Calculated properties

At the DFT-PBEsol level, ordered Sr0.5Ca0.5TiO3 (I-42m) (remark: doubtful: the cell and its end members may not have kept one structure) shows a ΔE_mix vs. I4/mcm CaTiO3 and I4/mcm SrTiO3 of 6.340 meV/atom.